{"compound": "clean TiN(100) vs. amorphous Si3N4 (4.3 NH2/nm², 4.3 NH/nm²)", "system": "initial uptake of (2,4-dimethylpentadienyl)(ethylcyclopentadienyl)ruthenium after the inhibitor trimethoxy(propyl)silane (100 Pa; a layer with a one-molecule gap in each cell wherever it stays), 10 Pa precursor partial pressure", "method": "transition-state theory on optB88-vdW//r²SCAN+rVV10 (no better than guessing on published processes)", "remark": "r2SCAN+rVV10 missed its lab check on sticking probabilities; first steps on ideal surfaces, not a film's selectivity; one patch of a glass that a learned potential made; the limits are for a further step that takes 1 s or no time; the slab has a lower form; this approach missed its lab check on selectivity", "lower limit of log10 of the uptake rate on TiN(100) over that on Si3N4 at 250 °C": 4.9, "lower limit of log10 of the uptake rate on TiN(100) over that on Si3N4 at 350 °C": 1.1, "upper end of the estimated range of log10 of the TiN(100)-to-Si3N4 uptake rate ratio at 250 °C": 6.7, "upper end of the estimated range of log10 of the TiN(100)-to-Si3N4 uptake rate ratio at 350 °C": 4.6}